Calculated properties

## W3MoSi2 in Fmm2, +1% uniaxial strain along [100]
DFT (r2SCAN) results
longest W bond length in the first coordination shell: 3.172 Å
mean strain normal to the load axis: -0.276 %

## monoclinic WNb2Ge2Si4 in C2/m, under uniaxial strain of +1% in the [001] direction
DFT (r2SCAN) results
longest W bond length in the first coordination shell: 2.759 Å
mean strain normal to the load axis: -0.208 %